lithium calcium silver arsenide (LiCa$_3$Ag$_2$As$_3$) (Amm2, no. 38) was studied in DFT (PBE), where its magnetic moment equals 0.00 μB per atom.
lanthanum gallium antimonide (LaGaSb$_2$) (C222$_1$, no. 20) was studied in r2SCAN meta-GGA, where its magnetic moment equals 0.00 μB per atom.